Computed values

r²SCAN+rVV10 predicts that the etch step (*Ge)(*Si)(*SiH)SiH + F2(g) → (*Ge)(*SiH)SiHF + *SiF (F2 breaking the Si-Si back bond; Ge in place of one of the site's Si neighbours) on Si(100)-(2×1) passivated with one H per dimer atom (two per dimer) (1.18 nm² supercell) has a zero-point correction to the reaction energy (from the separated reactants to the product) of 0.08 eV.